First-principles data

HSE06-D3//r2SCAN+rVV10 gives clean α-Al₂O₃(0001) with an adsorbed Cl atom (at an adsorbate coverage of 0.73 per square nanometre) (remark: not checked against measurements; the gap nearly closes, so it's sensitive to the cell and method) an adsorbate binding energy Eb (more negative = stronger binding) of -1.50 eV and an adsorption energy using one-half the total energy of free Cl₂ as the zero of -0.19 eV.
ωB97M-V//r2SCAN+rVV10 gives Mo(CO)₆ adsorption on Si(100)-2×1 with a single Cl on each atom of every dimer (coverage 0.85 × 10¹⁴ cm⁻², molecular state) (remark: not checked against measurements) an adsorbate binding energy Eb (more negative = stronger binding) of -0.36 eV.
ωB97M-V//r2SCAN+rVV10 predicts that ZnMe2 adsorbed on α-cristobalite SiO2(101) with 4.9 single silanols per nm² (coverage 0.61 × 10¹⁴ cm⁻², molecular state) (remark: the same calculation in r2SCAN+rVV10 missed its lab check) has an adsorbate binding energy Eb (more negative = stronger binding) of -0.54 eV.